DFT results

Q: What does r²SCAN on HSE06 geometries give for a chlorine dopant on an oxygen site complexed with a scandium dopant on a zirconium site in monoclinic ZrO$_{2}$ (charge -1, spin 1/2, on the O site with 3 Zr at a mean 2.09 Å, about C1 symmetry, nucleus: Sc with 6 O at 2.03 to 2.61 Å and 1 Cl at 2.40 Å, part of the defect, 4.63 Å from the atom with the most spin)?
A: The Voronoi spin population of the atom is 0.001 electrons.